First-principles data

Calculations on HfTiAsB in P6_3mc with revTPSS yield an atomic volume of 15 Å³ per atom.

Calculations on AgNi2IO6 in R3 with vdW-DF-cx (remark: not the ground state) yield a maximum atom-resolved spin moment of 1.581 μB.

Calculations on FeRhPt in I4mm (+2.4% shear strain between [001] and [100]) with r2SCAN+SOC (remark: not the ground state) yield a calculated bandgap energy of 0.0 eV.

Calculations on Ba3Zr2O7 in I4/mmm with SevenNet-l3i5 (machine-learned potential) yield an atomic volume of 17 Å³ per atom.